Simulation summary

## monoclinic hafnium dioxide [P21/c], complex of carbon incorporated on the oxygen sublattice and an interstitial copper atom, charge 0, spin 1/2, on the O site with 4 Hf at a mean 2.20 Å, about C1 symmetry, nucleus: O with 3 Hf at 2.05 to 2.14 Å, 2.9 Å from the atom with the most spin
DFT-HSE06 results
¹⁷O HFC principal value A_ii (lowest in magnitude): -4.57 MHz
¹⁷O A-tensor eigenvalue of intermediate magnitude: -4.67 MHz
largest-magnitude principal value of the ¹⁷O hyperfine tensor: -16.8 MHz
core-polarisation term of the isotropic ¹⁷O HFCC: 3.15 MHz

## alpha-Al2O3 [R-3c], interstitial Ag, charge +2, spin 1/2, about Ci symmetry, nucleus: O with 4 Al at 1.89 to 2.13 Å and 1 Ag at 2.18 Å, 2.18 Å from the atom with the most spin, mean of 2 alike
DFT-HSE06 results
¹⁷O HFC principal value A_ii (lowest in magnitude): 6.30 MHz
¹⁷O A-tensor eigenvalue of intermediate magnitude: 6.54 MHz
largest-magnitude principal value of the ¹⁷O hyperfine tensor: 7.57 MHz
core-polarisation term of the isotropic ¹⁷O HFCC: -1.01 MHz